Calculated properties

SiCl3OH adsorbed on Si-terminated Mo3Si(110) precovered with 11.8 O per nm², 1.35 nm² cell by rev-vdW-DF2 (remark: the surface itself rearranges; it may split as it lands; the layer has a lower arrangement that the search missed) → nearest-neighbour O_ads–Si_surf distance 1.86 Å, r(O–H) within the adsorbate 1.03 Å, r(O–Si) within the adsorbate 1.70 Å, longest Si-Cl bond length in the adsorbate 2.03 Å
Co(acac)3 adsorbed on Co/Si-terminated CoSi(100) precovered with 14.1 Si per nm², 1.56 nm² cell, acac: acetylacetonate by rev-vdW-DF2 (remark: the surface itself rearranges) → nearest-neighbour O_ads–Si_surf distance 1.79 Å, nearest-neighbour C_ads–Si_surf distance 1.97 Å, longest carbon-carbon bond length in the adsorbate 1.53 Å, longest Co-O bond length in the adsorbate 2.06 Å, longest C-O bond length in the adsorbate 1.50 Å